Simulation summary

| crystal | space group | method | incompressibility [GPa] |
|---|---|---|---|
| MgZrCo | Cmcm | PET-OMat-S (machine-learned potential) | 70 |
| TiNb₅ | C2/m | DFT (PBEsol) | 169 |
| SrPb₂F₆ | Immm | SevenNet-0 (machine-learned potential) | 61 |
| TaSiP | P4/nmm | PET-MAD-S 1.6 (machine-learned potential) | 173 |
| Ta₈Co₂SiGe | P422 | hybrid DFT (HSE06) | 234 |
| V₂MoSi | Ama2 | PET-MAD-S 1.6 (machine-learned potential) | 217 |
| HfZrTi₂Ni₄Ge₄ | Pm | DFT (PBEsol) | 157 |
| SrAl₂Ge₂O₈ | P3̄ | PET-OMat-S (machine-learned potential) | 81 |